Sc4Ga5Si2 in P2/m / DFT (r2SCAN) / 3p orbital population per Si atom (occupied states): 3.0 / centroid of the occupied Si 3p PDOS (E_F = 0): -3.82 eV
Ag₅GaAl₂ in No. 55 / DFT (r2SCAN) / 3p orbital population per Al atom (occupied states): 2.5 / centroid of the occupied Al 3p PDOS (E_F = 0): -3.75 eV
Ra₂ZrSnO₆ in No. 225 / DFT (r2SCAN) / 2p orbital population per O atom (occupied states): 5.1 / normalized first moment of the occupied O 2p projected density of states about the VBM: -1.55 eV
La₂MgPd₃Ga₄ in No. 115 / DFT (r2SCAN) / 5d orbital population per La atom (occupied states): 2.1 / centroid of the occupied La 5d PDOS (E_F = 0): -2.19 eV / 4f orbital population per La atom (occupied states): 0.2 / centroid of the occupied La 4f PDOS (E_F = 0): -1.59 eV / 4d orbital population per Pd atom (occupied states): 9.2 / centroid of the occupied Pd 4d PDOS (E_F = 0): -3.32 eV
Ca₂ZnSb₂ in No. 36 / r²SCAN+rVV10 / 3d orbital population per Zn atom (occupied states): 10 / normalized first moment of the occupied Zn 3d projected density of states about the VBM: -7.56 eV / 5s orbital population per Sb atom (occupied states): 1.8 / normalized first moment of the occupied Sb 5s projected density of states about the VBM: -9.30 eV / 5p orbital population per Sb atom (occupied states): 4.8 / normalized first moment of the occupied Sb 5p projected density of states about the VBM: -2.22 eV
NaTaF₆ in No. 225 / DFT (r2SCAN) / 5d orbital population per Ta atom (occupied states): 2.0 / normalized first moment of the occupied Ta 5d projected density of states about the VBM: -2.61 eV / 2p orbital population per F atom (occupied states): 5.5 / normalized first moment of the occupied F 2p projected density of states about the VBM: -1.19 eV
C₁₃H₉Cu₂IN₄ in No. 11 / r²SCAN+rVV10 / 3d orbital population per Cu atom (occupied states): 9.7 / normalized first moment of the occupied Cu 3d projected density of states about the VBM: -1.35 eV / 2p orbital population per C atom (occupied states): 2.5 / normalized first moment of the occupied C 2p projected density of states about the VBM: -5.93 eV / 2p orbital population per N atom (occupied states): 3.3 / normalized first moment of the occupied N 2p projected density of states about the VBM: -5.77 eV
Au2ZrSn in P4/mmm / DFT (r2SCAN) / 5d orbital population per Au atom (occupied states): 9.6 / centroid of the occupied Au 5d PDOS (E_F = 0): -4.79 eV / 4d orbital population per Zr atom (occupied states): 3.2 / centroid of the occupied Zr 4d PDOS (E_F = 0): -2.36 eV / 5s orbital population per Sn atom (occupied states): 1.5 / centroid of the occupied Sn 5s PDOS (E_F = 0): -7.69 eV
Y₆Sb₃TeSe₂ in No. 12 / r²SCAN+rVV10 / 5s orbital population per Te atom (occupied states): 1.6 / centroid of the occupied Te 5s PDOS (E_F = 0): -12.88 eV / 5p orbital population per Te atom (occupied states): 4.5 / centroid of the occupied Te 5p PDOS (E_F = 0): -4.53 eV / 4p orbital population per Se atom (occupied states): 4.7 / centroid of the occupied Se 4p PDOS (E_F = 0): -5.03 eV
Hf2ZrGa in P4/mmm / DFT (r2SCAN) / 5d orbital population per Hf atom (occupied states): 3.0 / centroid of the occupied Hf 5d PDOS (E_F = 0): -1.68 eV / 4d orbital population per Zr atom (occupied states): 3.2 / centroid of the occupied Zr 4d PDOS (E_F = 0): -1.67 eV / 4s orbital population per Ga atom (occupied states): 1.1 / centroid of the occupied Ga 4s PDOS (E_F = 0): -6.99 eV
TlAuThTe₃ in No. 63 / r²SCAN+rVV10 / 5f orbital population per Th atom (occupied states): 0.6 / normalized first moment of the occupied Th 5f projected density of states about the VBM: -1.28 eV / 5s orbital population per Te atom (occupied states): 1.7 / normalized first moment of the occupied Te 5s projected density of states about the VBM: -10.86 eV / 5p orbital population per Te atom (occupied states): 4.4 / normalized first moment of the occupied Te 5p projected density of states about the VBM: -2.30 eV
BaCoP₂O₇ in No. 2 / r²SCAN+U / 5p orbital population per Ba atom (occupied states): 6.0 / normalized first moment of the occupied Ba 5p projected density of states about the VBM: -10.52 eV / 3d orbital population per Co atom (occupied states): 7.2 / normalized first moment of the occupied Co 3d projected density of states about the VBM: -2.29 eV / 3p orbital population per P atom (occupied states): 1.1 / normalized first moment of the occupied P 3p projected density of states about the VBM: -5.64 eV
Fe3CrSn2(PO4)6 in R3 / r²SCAN+U / 5p orbital population per Sn atom (occupied states): 0.9 / normalized first moment of the occupied Sn 5p projected density of states about the VBM: -6.38 eV / 3p orbital population per P atom (occupied states): 1.0 / normalized first moment of the occupied P 3p projected density of states about the VBM: -6.68 eV / 2p orbital population per O atom (occupied states): 5.1 / normalized first moment of the occupied O 2p projected density of states about the VBM: -4.55 eV
Ta₂O₅ in No. 12 / DFT (r2SCAN) / 5d orbital population per Ta atom (occupied states): 2.3 / normalized first moment of the occupied Ta 5d projected density of states about the VBM: -4.08 eV / 2p orbital population per O atom (occupied states): 4.9 / normalized first moment of the occupied O 2p projected density of states about the VBM: -2.78 eV
ordered Cr₂Ga₀.₅Al₀.₅ in No. 65 / DFT (r2SCAN) / 3p orbital population per Al atom (occupied states): 2.3 / centroid of the occupied Al 3p PDOS (E_F = 0): -3.88 eV
Ca₂TiIrO₆ in No. 14 / DFT (r2SCAN) / 3d orbital population per Ti atom (occupied states): 2.1 / centroid of the occupied Ti 3d PDOS (E_F = 0): -4.75 eV / 5d orbital population per Ir atom (occupied states): 6.7 / centroid of the occupied Ir 5d PDOS (E_F = 0): -3.79 eV / 2p orbital population per O atom (occupied states): 5.1 / centroid of the occupied O 2p PDOS (E_F = 0): -4.15 eV